DFT results

According to GGA-PBEsol, substitutional P on the Se site in umangite (Cu3Se2) (with 25% phosphorus) (remark: doubtful) has an atomic volume change ΔΩ/Ω_0 of -2.953 %.
According to GGA-PBEsol, substitutional Ru on the Co site (site 6 of 10) in monoclinic FeCo5 (Cm, monoclinic) (with 5% ruthenium) (remark: doubtful: the cell may not be fully relaxed) has an atomic volume change ΔΩ/Ω_0 of 1.193 %.
According to GGA-PBE, substitutional As on the O site (site 1 of 4) in monoclinic SrZrNb2O8 (C2, monoclinic) (with 6.25% arsenic) has an atomic volume change ΔΩ/Ω_0 of 13.26 %.
According to GGA-PBEsol, Pd substituting for Ru in BiRuO3 (R3c) (25% Pd) (remark: doubtful) has an atomic volume change ΔΩ/Ω_0 of 2.660 %.
According to GGA-PBE, substitutional Se on the N site (site 6 of 8) in monoclinic ordered Ge1.5Si1.5N4 (Pm, monoclinic) (1 of 16 replaced) (remark: doubtful) has an atomic volume change ΔΩ/Ω_0 of 1.291 %.
According to rev-vdW-DF2, substitutional Sb on the Ge site (site 1 of 4) in monoclinic ordered GeS0.25Se0.75 (Pm, monoclinic) (with 6.25% antimony) (remark: doubtful) has an atomic volume change ΔΩ/Ω_0 of -0.594 %.
According to GGA-PBEsol, substitutional Cs on the Ba site in trigonal BaSn2 (P-3m1, trigonal) (with 11.1% cesium) (remark: doubtful) has an atomic volume change ΔΩ/Ω_0 of 1.478 %.
At the GGA-PBEsol level, substitutional Fe on the Ni site (site 3 of 3) in hexagonal NiCu (P-6m2, hexagonal) (with 20% iron) (remark: doubtful) shows an atomic volume change ΔΩ/Ω_0 of 0.884 %.